DFT results

formula  system  theory  remark  result
amorphous HfO₂ with 6.7 OH per 100 Å² of surface  reaction O-H* + Y(MeCp)3 → O-Y(MeCp)2* + MeCpH (Y(MeCp)3 = tris(methylcyclopentadienyl)yttrium) at a full inhibitor layer of aniline (bound by aniline + OH* → C6H6N* + H2O; 4.2 per nm²), cell footprint 1.19 nm², gas pressure set to 10 Pa  transition-state theory on HSE06-D3(BJ)//r2SCAN+rVV10  not checked against measurements; a surface atom is drawn up, over an unknown barrier; from a constrained structure, not a true saddle; one patch of a glass that a learned potential made; with estimated vibrations  kB T² d ln k/dT for the reaction from the adsorbed state at 250 °C 3.53 eV; log10(k/s⁻¹) from the adsorbed state at 250 °C -23.0; lg of the reactive collision probability at the surface at 250 °C -33.5
wz-CoO(0001) with 5.7 bridging OH nm⁻², as a model of the native oxide on cobalt  reaction Ru(tmm)(CO)3 → C7H5O3Ru* + H* (by C-H scission, and then H2O leaves to the gas; Ru(tmm)(CO)3 = tricarbonyl(trimethylenemethane)ruthenium) at a full inhibitor layer of (dimethylamino)trimethylsilane (bound by SiMe3(NMe2) + H* → SiC3H9* + C2H7N; 2.8 per nm²), cell footprint 1.40 nm², gas pressure set to 10 Pa  transition-state theory on optB88-vdW//r2SCAN+rVV10  not checked against measurements; an unconfirmed saddle; this method nearly closes the oxide's gap; with estimated vibrations  kB T² d ln k/dT for the reaction from the adsorbed state at 250 °C 2.95 eV; log10(k/s⁻¹) from the adsorbed state at 250 °C -15.4; log10 kr (reverse reaction, kr in s⁻¹) at 250 °C 10.4; lg of the reactive collision probability at the surface at 250 °C -33.9
TiN(111) with a full monolayer of O at the next-layer N lattice sites and 1/3 ML H bonded to O  reaction C5H13O3Si* + H2 → C5H14O3Si + H* at a full inhibitor layer of trimethoxy(propyl)silane (bound by Si(nPr)(OMe)3 + H* → SiC5H13O2* + CH4O; 1.8 per nm²), cell footprint 1.62 nm², gas pressure set to 10 Pa  transition-state theory on r2SCAN+rVV10  this method missed its lab check on layers' densities and losses  kB T² d ln k/dT for the reaction from the adsorbed state at 250 °C 2.52 eV; log10 of the forward prefactor in s⁻¹ at 250 °C, with the adsorbed state as the initial state 10.6; log10(k/s⁻¹) from the adsorbed state at 250 °C -13.7; log10 kr (reverse reaction, kr in s⁻¹) at 250 °C 1.9; EA (Arrhenius) for volatile product desorption at 250 °C 1.15 eV; log10 of the prefactor of desorption of the gaseous product in s⁻¹ at 250 °C 19.6
Al₂O₃ (amorphous, 7.2 surface F per nm²)  reaction Ru(PhEt)(Et-chd) → Ru(PhEt)* + Et-chd (Ru(PhEt)(Et-chd) = (1-ethyl-1,4-cyclohexadiene)(ethylbenzene)ruthenium), cell footprint 1.11 nm², gas pressure set to 10 Pa  transition-state theory on optB88-vdW//r2SCAN+rVV10  r2SCAN+rVV10 missed its lab check on sticking probabilities; a higher saddle may lie on the way; a lower path may exist; crowded by its periodic images; one patch of a glass that a learned potential made; the saddle may be that of another motion; the slab has a lower form  kB T² d ln k/dT for the reaction from the adsorbed state at 250 °C 2.09 eV; log10(k/s⁻¹) from the adsorbed state at 250 °C -4.5; log10 kr (reverse reaction, kr in s⁻¹) at 250 °C 9.6; lg of the reactive collision probability at the surface at 250 °C -8.8
Si(110), with one H on each top Si atom  reaction Si-H* + Ge2H6 → Si-GeH3* + GeH4, 1.25 nm² cell, gas at 10 Pa  transition-state theory on rev-vdW-DF2//r2SCAN+rVV10  this method missed its lab check on sticking probabilities; a lower path may exist; with estimated vibrations  kB T² d ln k/dT for the reaction from the adsorbed state at 250 °C 2.20 eV; log10(k/s⁻¹) from the adsorbed state at 250 °C -9.1; lg of the reactive collision probability at the surface at 250 °C -23.0
amorphous SiO₂ with 4.1 OH per 100 Å² of surface  reaction O-H* + Si(NCO)4 → O-Si(NCO)3* + HNCO at a full inhibitor layer of (dimethylamino)trimethylsilane (bound by SiMe3(NMe2) + H* → SiC3H9* + C2H7N; 2.8 per nm²), less one molecule per cell,, cell footprint 1.45 nm², gas pressure set to 10 Pa  transition-state theory on rev-vdW-DF2//r2SCAN+rVV10  not checked against measurements; one patch of a glass that a learned potential made; the slab has a lower form; with estimated vibrations  kB T² d ln k/dT for the reaction from the adsorbed state at 250 °C 1.44 eV; log10(k/s⁻¹) from the adsorbed state at 250 °C -2.8; log10 kr (reverse reaction, kr in s⁻¹) at 250 °C -0.6; lg of the reactive collision probability at the surface at 250 °C -14.5
bare (0001) face of ruthenium  reaction Ru(tmm)(CO)3 → C7H5O3Ru* + H* (by C-H scission; Ru(tmm)(CO)3 = tricarbonyl(trimethylenemethane)ruthenium) at a full inhibitor layer of butyltrihydroxysilane (bound by Si(nBu)(OH)3 → SiC4H11O3* + ½ H2; 5.1 per nm²), cell footprint 1.57 nm², gas pressure set to 10 Pa  transition-state theory on r2SCAN+rVV10  not checked against measurements; from a constrained structure, not a true saddle; the inhibitors move aside, over an unknown barrier; with estimated vibrations  kB T² d ln k/dT for the reaction from the adsorbed state at 250 °C 3.67 eV; log10 of the forward prefactor in s⁻¹ at 250 °C, with the adsorbed state as the initial state 12.5; log10(k/s⁻¹) from the adsorbed state at 250 °C -22.9; lg of the reactive collision probability at the surface at 250 °C -37.5
bare (111) face of copper  reaction Si(NCO)4 → Si(NCO)3* + NCO*, cell footprint 0.88 nm², gas pressure set to 10 Pa  transition-state theory on rev-vdW-DF2//r2SCAN+rVV10  this method missed its lab check on sticking probabilities; a higher saddle may lie on the way; an unconfirmed saddle  kB T² d ln k/dT for the reaction from the adsorbed state at 250 °C 1.09 eV; log10(k/s⁻¹) from the adsorbed state at 250 °C 0.9; log10 kr (reverse reaction, kr in s⁻¹) at 250 °C 2.3; log10 of the forward rate per site in s⁻¹ at 250 °C, ignoring the reverse reaction -8.0
bare (111) face of platinum  reaction Ru(tmm)(CO)3 → C7H5O3Ru* + H* (by C-H scission; Ru(tmm)(CO)3 = tricarbonyl(trimethylenemethane)ruthenium) at a full inhibitor layer of 3-hexyne (bound by hexyne → C6H9* + ½ H2; 3.0 per nm²), cell footprint 1.67 nm², gas pressure set to 10 Pa  transition-state theory on rev-vdW-DF2//r2SCAN+rVV10  not checked against measurements; an unconfirmed saddle; with estimated vibrations  kB T² d ln k/dT for the reaction from the adsorbed state at 250 °C 2.78 eV; log10(k/s⁻¹) from the adsorbed state at 250 °C -15.0; log10 kr (reverse reaction, kr in s⁻¹) at 250 °C 6.8; lg of the reactive collision probability at the surface at 250 °C -28.4
(2×1)-O/Mo(110) with 1/2 ML of O at 3-fold sites  reaction HfCl4 → HfCl3* + Cl* at a full inhibitor layer of aniline (bound by aniline → C6H6N* + ½ H2; 3.9 per nm²), less one molecule per cell,, cell footprint 1.82 nm², gas pressure set to 10 Pa  transition-state theory on r2SCAN+rVV10  not checked against measurements; from a constrained structure, not a true saddle; the top may be a constrained point on the way into the layer; with estimated vibrations  kB T² d ln k/dT for the reaction from the adsorbed state at 250 °C 0.54 eV; log10 of the forward prefactor in s⁻¹ at 250 °C, with the adsorbed state as the initial state 12.1; log10(k/s⁻¹) from the adsorbed state at 250 °C 6.9; log10 kr (reverse reaction, kr in s⁻¹) at 250 °C 2.3; log10 of the forward rate per site in s⁻¹ at 250 °C, ignoring the reverse reaction -0.1
bare (110) face of tungsten  reaction AlCl3 → AlCl2* + Cl* at a full inhibitor layer of butanethiol (bound by BuSH → C4H9S* + ½ H2; 6.1 per nm²), cell footprint 1.48 nm², gas pressure set to 10 Pa  transition-state theory on optB88-vdW//r2SCAN+rVV10  not checked against measurements; from a constrained structure, not a true saddle; the inhibitors move aside, over an unknown barrier; the top may be a constrained point on the way into the layer; with estimated vibrations  kB T² d ln k/dT for the reaction from the adsorbed state at 250 °C 3.05 eV; log10(k/s⁻¹) from the adsorbed state at 250 °C -16.6; log10 kr (reverse reaction, kr in s⁻¹) at 250 °C -5.5; lg of the reactive collision probability at the surface at 250 °C -29.0
model native oxide of Mo (amorphous MoO₃, 4.1 OH per nm²) bearing O-MoO₂Br* from O-H* + MoO₂Br₂ → O-MoO₂Br* + HBr  reaction MoO2Br* + H2 → MoHO2* + HBr, cell footprint 1.46 nm², gas pressure set to 10 Pa  transition-state theory on HSE06-D3(BJ)//r2SCAN+rVV10  not checked against measurements; one patch of a glass that a learned potential made; the precursor's own reaction is doubtful  kB T² d ln k/dT for the reaction from the adsorbed state at 250 °C 1.22 eV; log10(k/s⁻¹) from the adsorbed state at 250 °C -2.3; log10 kr (reverse reaction, kr in s⁻¹) at 250 °C 9.8; EA (Arrhenius) for volatile product desorption at 250 °C 0.27 eV; lg(k_des/s⁻¹) for gaseous product desorption, T = 250 °C 12.2; lg of the reactive collision probability at the surface at 250 °C -14.3
amorphous Si₃N₄ slab terminated by F (4.3 per nm²) and NH (4.3 per nm²)  reaction N-H* + Hf(MeCp)2Me(OMe) → N-Hf(MeCp)2Me* + MeOH (Hf(MeCp)2Me(OMe) = methoxo(methyl)bis(methylcyclopentadienyl)hafnium), cell footprint 1.16 nm², gas pressure set to 10 Pa  transition-state theory on optB88-vdW//r2SCAN+rVV10  r2SCAN+rVV10 missed its lab check on sticking probabilities; its edge-sharing tetrahedra may be unusually reactive; one patch of a glass that a learned potential made; the slab has a lower form; with estimated vibrations  kB T² d ln k/dT for the reaction from the adsorbed state at 250 °C 1.12 eV; log10(k/s⁻¹) from the adsorbed state at 250 °C 0.6; log10 kr (reverse reaction, kr in s⁻¹) at 250 °C 5.8; lg of the reactive collision probability at the surface at 250 °C -7.8
clean NiSi(010) (Pnma setting, b the shortest axis)  reaction MoCl5 → MoCl4* + Cl* at a full inhibitor layer of butanethiol (bound by BuSH → C4H9S* + H*; 4.4 per nm²), less one molecule per cell,, cell footprint 1.13 nm², gas pressure set to 10 Pa  transition-state theory on r2SCAN+rVV10  not checked against measurements; an unconfirmed saddle; the reference layer relaxed to a lower form; the slab has a lower form; with estimated vibrations  kB T² d ln k/dT for the reaction from the adsorbed state at 400 °C 0.21 eV; log10 of the forward prefactor in s⁻¹ at 400 °C, with the adsorbed state as the initial state 13.2; log10(k/s⁻¹) from the adsorbed state at 400 °C 11.6; log10 kr (reverse reaction, kr in s⁻¹) at 400 °C 12.5; log10 of the forward rate per site in s⁻¹ at 400 °C, ignoring the reverse reaction 4.1
hydroxylated hexagonal La2O3(0001), with 10.0 OH per nm²  reaction MoCl5 → MoCl4* + Cl*, 1.20 nm² cell, gas at 10 Pa  transition-state theory on ωB97M-V//r2SCAN+rVV10  r2SCAN+rVV10 missed its lab check on sticking probabilities; a higher saddle may lie on the way; a lower path may exist; includes a rearrangement of the surface; other bonds change too; the slab has a lower form; the surface has many forms, and lower ones may exist  kB T² d ln k/dT for the reaction from the adsorbed state at 250 °C 0.29 eV; log10(k/s⁻¹) from the adsorbed state at 250 °C 10.5; log10 of the forward rate per site in s⁻¹ at 250 °C, ignoring the reverse reaction 4.1
disordered RuO2 layer on Ru(0001), with 3.8 OH per nm² (a model of ruthenium's native oxide)  reaction O-H* + MoO2Br2 → O-MoO2Br* + HBr, 1.57 nm² cell, gas at 10 Pa  transition-state theory on r2SCAN+rVV10  this method missed its lab check on sticking probabilities; includes a change of the surface's moments; one patch of a glass that a learned potential made; the adsorbed molecule has a nearly broken bond  kB T² d ln k/dT for the reaction from the adsorbed state at 250 °C 1.11 eV; log10 of the forward prefactor in s⁻¹ at 250 °C, with the adsorbed state as the initial state 13.6; log10(k/s⁻¹) from the adsorbed state at 250 °C 2.8
amorphous TiO₂ with 4.1 OH per 100 Å² of surface  reaction Ru(acac)2(CO)2 → Ru(acac)2(CO)* + CO (Ru(acac)2(CO)2 = bis(acetylacetonato)dicarbonylruthenium), cell footprint 1.46 nm², gas pressure set to 10 Pa  transition-state theory on HSE06-D3(BJ)//r2SCAN+rVV10  r2SCAN+rVV10 missed its lab check on sticking probabilities; a lower, reacted state exists; one patch of a glass that a learned potential made; with estimated vibrations  kB T² d ln k/dT for the reaction from the adsorbed state at 250 °C 1.39 eV; log10(k/s⁻¹) from the adsorbed state at 250 °C -0.1; log10 kr (reverse reaction, kr in s⁻¹) at 250 °C 6.0; lg of the reactive collision probability at the surface at 250 °C -7.4
amorphous Ta2O5 with 4.7 OH per nm², carrying the product of O-H* + RuCpEt(CO)2 → O-Ru(C5H5)(CO)2* + C2H6  reaction Ru(C5H5)(CO)2* + H2 → RuH(C5H5)(CO)2* + H* (with that H on an atom that held the fragment, and then RuC7H6O2 leaves to the gas), 1.27 nm² cell, gas at 10 Pa  transition-state theory on ωB97M-V//r2SCAN+rVV10  not checked against measurements; one patch of a glass that a learned potential made; the slab has a lower form  kB T² d ln k/dT for the reaction from the adsorbed state at 250 °C 1.27 eV; log10(k/s⁻¹) from the adsorbed state at 250 °C -0.6; log10 kr (reverse reaction, kr in s⁻¹) at 250 °C -1.5; EA (Arrhenius) for volatile product desorption at 250 °C 0.96 eV; lg(k_des/s⁻¹) for gaseous product desorption, T = 250 °C 9.5; lg of the reactive collision probability at the surface at 250 °C -13.6
clean (111) face of CoSi₂ exposing a Si-Co-Si triple layer  reaction MoO2Cl2 → MoO2Cl* + Cl* at a full inhibitor layer of (dimethylamino)trimethylsilane (bound by SiMe3(NMe2) → SiC5H14N* + H*; 2.7 per nm²), cell footprint 1.10 nm², gas pressure set to 10 Pa  transition-state theory on optB88-vdW//r2SCAN+rVV10  not checked against measurements; from a constrained structure, not a true saddle; the inhibitors move aside, over an unknown barrier; the top may be a constrained point on the way into the layer; with estimated vibrations  kB T² d ln k/dT for the reaction from the adsorbed state at 400 °C 0.68 eV; log10(k/s⁻¹) from the adsorbed state at 400 °C 5.7; log10 kr (reverse reaction, kr in s⁻¹) at 400 °C 2.3; log10 of the forward rate per site in s⁻¹ at 400 °C, ignoring the reverse reaction -2.7
pristine cubic TaN(100), distorted  reaction RuCpEt(CO)2 → Ru(C5H5)(CO)2* + Et* (RuCpEt(CO)2 = dicarbonyl(cyclopentadienyl)(ethyl)ruthenium), cell footprint 1.54 nm², gas pressure set to 10 Pa  transition-state theory on r2SCAN+rVV10  this method missed its lab check on sticking probabilities; a structure isn't fully relaxed; the ideal slab's distortion is peculiar to this cell  kB T² d ln k/dT for the reaction from the adsorbed state at 250 °C 0.56 eV; log10 of the forward prefactor in s⁻¹ at 250 °C, with the adsorbed state as the initial state 13.2; log10(k/s⁻¹) from the adsorbed state at 250 °C 7.8; log10 kr (reverse reaction, kr in s⁻¹) at 250 °C -4.2; lg of the reactive collision probability at the surface at 250 °C 0.0
bare TiSi₂ (C54) (001)  reaction C6H6N* + H2 → aniline + H* at a full inhibitor layer of aniline (bound by aniline → C6H6N* + H*; 4.5 per nm²), cell footprint 1.57 nm², gas pressure set to 10 Pa  transition-state theory on rev-vdW-DF2//r2SCAN+rVV10  r2SCAN+rVV10 missed its lab check on layers' densities and losses; the slab has a lower form  kB T² d ln k/dT for the reaction from the adsorbed state at 250 °C 0.94 eV; log10(k/s⁻¹) from the adsorbed state at 250 °C 3.3; lg of the reactive collision probability at the surface at 250 °C -12.0
bare Co(0001)  reaction [C4H9O3P]H* + MoCl5 → [C4H9O3P]MoCl4* + HCl at a full inhibitor layer of butylphosphonic acid (bound by BuPO3H2 → PC4H10O3* + ½ H2; 5.4 per nm²), less one molecule per cell,, 1.47 nm² cell, gas at 10 Pa  transition-state theory on rev-vdW-DF2//r2SCAN+rVV10  not checked against measurements; an upper limit; each molecule is taken to wait as the bound ion; from a constrained structure, not a true saddle; the adsorbed precursor is ionized, so this holds only at about one per cell; the top may be a constrained point on the way into the layer; with estimated vibrations  kB T² d ln k/dT for the reaction from the adsorbed state at 400 °C 1.63 eV; log10(k/s⁻¹) from the adsorbed state at 400 °C 0.3